MgCaSrTeO6 in Cm; PBEsol (remark: doubtful: the cell and its end members may not have kept one structure); excess enthalpy over a mechanical mixture of C2/m Sr2MgTeO6 and C2/m Ca2MgTeO6: 7.956 meV/atom